At the r2SCAN level, Al5RuU in No. 123 (remark: not the ground state; doubtful) shows an E_f of -0.42 eV atom⁻¹.